{"compound": "P3121 BaZnO2(10-12) on Fd-3m Ge(110), fit 2", "method": "r2SCAN+rVV10 with HSE06 band edges", "VBO (film − the substrate) [eV]": -3.24, "CBO (film − the substrate) [eV]": 0.0690}
{"compound": "MnIr(101) (P4/mmm) on Ti3O(10-10) (P-31c)", "method": "r2SCAN+rVV10", "separation work [J/m2]": 4.14, "minimum interfacial distance [Å]": 2.29, "ΔΦ (film relative to the substrate) [eV]": 1.80}
{"compound": "Mn2FeGe3", "space_group": "Cmmm, #65", "method": "r2SCAN", "magnetic moment per atom [μB per atom]": 1.0}
{"compound": "Pmc21 ScAlN2(010) [wurtzite (10-10)] on I-42d MgGeP2(001)", "method": "r2SCAN+rVV10", "separation work [J/m2]": 1.65, "minimum interfacial distance [Å]": 1.74, "interface dipole (ID) [eV]": -2.79}
{"compound": "Cu3VS4(110) (P-43m)/Zn2V2O7(021) (C2/m) junction", "method": "r2SCAN+rVV10 with HSE06 band edges", "VBO (film − the substrate) [eV]": 2.59, "CBO (film − the substrate) [eV]": 1.14}
{"compound": "SrZrN2(10-14) (R-3m) on Tm2O2S(0001) (P-3m1)", "method": "r2SCAN+rVV10", "separation work [J/m2]": 1.14, "minimum interfacial distance [Å]": 2.29, "interface dipole (ID) [eV]": -1.27}
{"compound": "Fm-3m ZrC(100) on Cmce Ga(111)", "method": "r2SCAN+rVV10", "separation work [J/m2]": 1.89, "minimum interfacial distance [Å]": 2.03, "ΔΦ (film relative to the substrate) [eV]": -0.269}
{"compound": "bilayer with HfSSe on top of Mo0.25W0.75Te2", "method": "r2SCAN+rVV10", "remark": "unreliable, as it has next to no gap", "interlayer binding energy per unit area [meV/Å²]": 15.8, "vertical distance between the layers [Å]": 3.67, "interfacial dipole shift [eV]": 0.153}
{"compound": "CaNb2O4(010) (Pbcm) on RbAgO(100) (I4/mmm), coincidence cell 2", "method": "r2SCAN+rVV10", "separation work [J/m2]": 0.927, "minimum interfacial distance [Å]": 2.23, "interface dipole (ID) [eV]": 0.809}
{"compound": "Fm-3m TiN(100) on P63/mmc CaIn2P2(0001)", "method": "r2SCAN+rVV10", "minimum interfacial distance [Å]": 2.36, "interface dipole (ID) [eV]": -1.71}
{"compound": "interface of ZnTe with MgSeTe (Te content 68.75%), strained to MgSe0.3125Te0.6875 (001)", "method": "HSE06 + SOC", "CBO (second layer − the first layer) [eV]": 0.188, "VBO (first layer − the second layer) [eV]": 0.889, "calculated energy gap of the first layer [eV]": 1.73, "calculated energy gap of the second layer [eV]": 2.81}
{"compound": "P-3m1 TiTe2(0001) on C2/c LaNbO4(110)", "method": "r2SCAN+rVV10 with HSE06 band edges", "remark": "this method failed a lab check: a barrier's change between two metals on one substrate", "Φ_Bn [eV]": 4.09, "Φ_Bp [eV]": 1.17}